| compound | symmetry | theory | result |
|---|---|---|---|
| YbGeI$_{4}$ | #12 | r²SCAN+rVV10 shifted to the HSE06 gap | refractive index n (λ → ∞) 2.28; electronic contribution to the dielectric constant 5.20; n(589 nm) 2.50; Δn(λ → ∞) 0.134; refractive-index anisotropy at 589 nm 0.280; lowest photon energy with direct absorption coefficient α$_{dir}$ ≥ 1 μm⁻¹ 2.19 eV |
| intermetallic HfNiZnAl | #216 | r²SCAN | dip position in the reflection spectrum 500 nm; R at the reflectance dip 39 % |
| Nb2SiTe4 | P-1 | r²SCAN+rVV10 | electron m* at 6° relative to the a axis 0.26 m₀; electron mass 6° off the c-axis 0.39 m₀; conduction-band effective mass along the ac-plane normal 1.4 m₀ |
| CsNa$_{2}$NbO$_{4}$ (cesium sodium niobium oxide) | #121 | r²SCAN | computed bandgap 4.5 eV |